non-crystalline InGaZnO4 formed by cooling at 3 kelvin per picosecond, O atom (bonded to 1 In, 1 Ga and 2 Zn; 3.60 Å from the defect) at an O vacancy (charge +2; the missing O was bonded to 1 In and 2 Ga; nearest metals Ga at 2.2 Å, In at 2.5 Å, Ga at 2.7 Å, Ga at 3.2 Å and In at 3.7 Å); LAK on r2SCAN geometries (remark: such values missed their lab check; a learned potential made the glass; includes a lasting rearrangement of the glass); C_Q (e²qQ/h) of ¹⁷O -2.92 MHz